Calculated properties

Crystal  Space group  Functional  Remark  Result
CuRhGeS4  Imma  r2SCAN  -  elastic constant C$_{11}$ 183 GPa; elastic constant C$_{12}$ 57.3 GPa; elastic constant C$_{13}$ 74.0 GPa; elastic constant C$_{22}$ 188 GPa; elastic constant C$_{23}$ 78.0 GPa; elastic constant C$_{33}$ 165 GPa
double perovskite bismuth iron chromium oxide  -  r²SCAN+U  -  elastic constant C$_{15}$ 5.2 GPa
As2P  C2/m  r²SCAN+rVV10  -  elastic constant C$_{44}$ 30.7 GPa; elastic constant C$_{55}$ 8.8 GPa; elastic constant C$_{66}$ 13.3 GPa; elastic constant C$_{15}$ -0.9 GPa; elastic constant C$_{25}$ 9.5 GPa; elastic constant C$_{35}$ 10.1 GPa
Sc$_{2}$MgHfAs$_{4}$  No. 10  r2SCAN  -  elastic constant C$_{11}$ 170 GPa; elastic constant C$_{12}$ 48.0 GPa; elastic constant C$_{13}$ 59.7 GPa; elastic constant C$_{22}$ 169 GPa; elastic constant C$_{23}$ 59.4 GPa; elastic constant C$_{33}$ 154 GPa
Y$_{4}$CoAl  No. 216  r2SCAN  -  elastic constant C$_{11}$ 92.0 GPa; elastic constant C$_{12}$ 40.8 GPa; elastic constant C$_{44}$ 28.5 GPa
Rh2PtSn  P4/mmm  r2SCAN  -  elastic constant C$_{11}$ 327 GPa; elastic constant C$_{12}$ 157 GPa; elastic constant C$_{13}$ 188 GPa; elastic constant C$_{33}$ 300 GPa; elastic constant C$_{44}$ 123 GPa; elastic constant C$_{66}$ 108 GPa
TiGe$_{2}$O$_{6}$  No. 15  r2SCAN  -  elastic constant C$_{44}$ 50.8 GPa; elastic constant C$_{55}$ 57.9 GPa; elastic constant C$_{66}$ 65.5 GPa; elastic constant C$_{15}$ 13.6 GPa; elastic constant C$_{25}$ -4.1 GPa; elastic constant C$_{35}$ -1.6 GPa
Mg$_{5}$Au$_{4}$Sn  No. 123  r2SCAN  -  elastic constant C$_{11}$ 99.1 GPa; elastic constant C$_{12}$ 67.2 GPa; elastic constant C$_{13}$ 66.9 GPa; elastic constant C$_{33}$ 88.3 GPa; elastic constant C$_{44}$ 19.9 GPa; elastic constant C$_{66}$ 45.3 GPa
TmNiB$_{4}$  No. 55  r2SCAN  -  elastic constant C$_{11}$ 494 GPa; elastic constant C$_{12}$ 117 GPa; elastic constant C$_{13}$ 80.5 GPa; elastic constant C$_{22}$ 502 GPa; elastic constant C$_{23}$ 84.9 GPa; elastic constant C$_{33}$ 370 GPa
Sc(OH)I$_{2}$·5H$_{2}$O  No. 2  r²SCAN+rVV10  -  elastic constant C$_{24}$ -3.4 GPa; elastic constant C$_{25}$ -5.3 GPa; elastic constant C$_{26}$ 2.5 GPa; elastic constant C$_{34}$ -2.3 GPa; elastic constant C$_{35}$ -4.4 GPa; elastic constant C$_{36}$ 4.4 GPa
BaHo2S4  Pnma  r²SCAN+rVV10  -  elastic constant C$_{11}$ 105 GPa; elastic constant C$_{12}$ 38.6 GPa; elastic constant C$_{13}$ 42.3 GPa; elastic constant C$_{22}$ 129 GPa; elastic constant C$_{23}$ 51.9 GPa; elastic constant C$_{33}$ 120 GPa
C$_{12}$H$_{19}$NNiSi  No. 2  r²SCAN+rVV10  -  elastic constant C$_{11}$ 15.5 GPa; elastic constant C$_{12}$ 9.3 GPa; elastic constant C$_{13}$ 7.4 GPa; elastic constant C$_{22}$ 19.6 GPa; elastic constant C$_{23}$ 6.5 GPa; elastic constant C$_{33}$ 18.3 GPa
Zr(AsO4)F  C2/m  r2SCAN  -  elastic constant C$_{44}$ 27.4 GPa; elastic constant C$_{55}$ 67.0 GPa; elastic constant C$_{66}$ 39.5 GPa; elastic constant C$_{15}$ 35.5 GPa; elastic constant C$_{25}$ 3.4 GPa; elastic constant C$_{35}$ 29.6 GPa
V4Ru5Ir  C2/m  r2SCAN  -  elastic constant C$_{44}$ 147 GPa; elastic constant C$_{55}$ 118 GPa; elastic constant C$_{66}$ 157 GPa; elastic constant C$_{15}$ 20.3 GPa; elastic constant C$_{25}$ 3.9 GPa; elastic constant C$_{35}$ -28.6 GPa
Nb4CuInC2  P-6m2  r2SCAN  -  elastic constant C$_{11}$ 320 GPa; elastic constant C$_{12}$ 119 GPa; elastic constant C$_{13}$ 122 GPa; elastic constant C$_{33}$ 280 GPa; elastic constant C$_{44}$ 101 GPa
La4PtSeS2  P2/m  r²SCAN+rVV10  -  elastic constant C$_{11}$ 112 GPa; elastic constant C$_{12}$ 51.5 GPa; elastic constant C$_{13}$ 58.7 GPa; elastic constant C$_{22}$ 127 GPa; elastic constant C$_{23}$ 62.1 GPa; elastic constant C$_{33}$ 110 GPa
SiSeS  No. 12  r²SCAN+rVV10  -  elastic constant C$_{11}$ 19.0 GPa; elastic constant C$_{12}$ 1.8 GPa; elastic constant C$_{13}$ 5.8 GPa; elastic constant C$_{22}$ 116 GPa; elastic constant C$_{23}$ 2.7 GPa; elastic constant C$_{33}$ 20.7 GPa
Sc$_{6}$Ag$_{5}$Sn  No. 71  r2SCAN  -  elastic constant C$_{44}$ 50.4 GPa; elastic constant C$_{55}$ 13.0 GPa; elastic constant C$_{66}$ 52.9 GPa
LaCoSn$_{5}$  No. 123  r2SCAN  -  elastic constant C$_{11}$ 99.4 GPa; elastic constant C$_{12}$ 52.3 GPa; elastic constant C$_{13}$ 39.0 GPa; elastic constant C$_{33}$ 108 GPa; elastic constant C$_{44}$ 26.0 GPa; elastic constant C$_{66}$ 50.0 GPa
Al5As2PSe3  Pmm2  r2SCAN  -  elastic constant C$_{44}$ 35.4 GPa; elastic constant C$_{55}$ 44.4 GPa; elastic constant C$_{66}$ 15.9 GPa
ordered SrIn$_{0.5}$Al$_{3.5}$  No. 115  r2SCAN  -  elastic constant C$_{11}$ 86.4 GPa; elastic constant C$_{12}$ 41.8 GPa; elastic constant C$_{13}$ 29.4 GPa; elastic constant C$_{33}$ 129 GPa; elastic constant C$_{44}$ 28.9 GPa; elastic constant C$_{66}$ 30.9 GPa
SrSiN$_{2}$  No. 64  r2SCAN  elastically unstable  elastic constant C$_{44}$ 30.8 GPa; elastic constant C$_{55}$ 36.1 GPa; elastic constant C$_{66}$ -12.0 GPa
CaLaFeTiO$_{6}$  No. 7  r²SCAN+U  -  elastic constant C$_{44}$ 109 GPa; elastic constant C$_{55}$ 101 GPa; elastic constant C$_{66}$ 85.5 GPa; elastic constant C$_{15}$ -1.1 GPa; elastic constant C$_{25}$ 1.1 GPa; elastic constant C$_{35}$ -0.9 GPa
CaAg2SiS4  I222  r2SCAN  -  elastic constant C$_{11}$ 103 GPa; elastic constant C$_{12}$ 37.9 GPa; elastic constant C$_{13}$ 50.3 GPa; elastic constant C$_{22}$ 72.0 GPa; elastic constant C$_{23}$ 32.0 GPa; elastic constant C$_{33}$ 51.2 GPa
ScZrZn6  P-6m2  r2SCAN  -  elastic constant C$_{11}$ 126 GPa; elastic constant C$_{12}$ 106 GPa; elastic constant C$_{13}$ 60.4 GPa; elastic constant C$_{33}$ 198 GPa; elastic constant C$_{44}$ 47.1 GPa
Na$_{2}$La$_{2}$Ti$_{3}$O$_{10}$  No. 139  r2SCAN  -  elastic constant C$_{11}$ 283 GPa; elastic constant C$_{12}$ 71.7 GPa; elastic constant C$_{13}$ 89.2 GPa; elastic constant C$_{33}$ 173 GPa; elastic constant C$_{44}$ 50.0 GPa; elastic constant C$_{66}$ 92.6 GPa
Sr$_{2}$RhPd$_{3}$In$_{4}$  No. 115  r2SCAN  -  elastic constant C$_{11}$ 93.7 GPa; elastic constant C$_{12}$ 57.0 GPa; elastic constant C$_{13}$ 75.8 GPa; elastic constant C$_{33}$ 95.5 GPa; elastic constant C$_{44}$ 15.7 GPa; elastic constant C$_{66}$ 13.8 GPa
CaCoGa$_{4}$  No. 51  r2SCAN  -  elastic constant C$_{44}$ 69.4 GPa; elastic constant C$_{55}$ 45.6 GPa; elastic constant C$_{66}$ 68.6 GPa
Mg$_{2}$Si$_{2}$AsP$_{3}$  No. 5  r2SCAN  -  elastic constant C$_{11}$ 119 GPa; elastic constant C$_{12}$ 59.8 GPa; elastic constant C$_{13}$ 39.4 GPa; elastic constant C$_{22}$ 122 GPa; elastic constant C$_{23}$ 54.7 GPa; elastic constant C$_{33}$ 137 GPa
Y$_{4}$N$_{2}$Te$_{2}$S  No. 12  r2SCAN  -  elastic constant C$_{46}$ -7.7 GPa
LiHoSe$_{2}$  No. 166  r2SCAN  -  elastic constant C$_{11}$ 104 GPa; elastic constant C$_{12}$ 27.6 GPa; elastic constant C$_{13}$ 20.4 GPa; elastic constant C$_{33}$ 70.9 GPa; elastic constant C$_{44}$ 19.5 GPa; elastic constant C$_{14}$ -3.1 GPa
V2O5  P1  r²SCAN+rVV10  -  elastic constant C$_{24}$ -2.8 GPa; elastic constant C$_{25}$ 23.6 GPa; elastic constant C$_{26}$ -26.7 GPa; elastic constant C$_{34}$ 22.7 GPa; elastic constant C$_{35}$ 55.7 GPa; elastic constant C$_{36}$ -14.7 GPa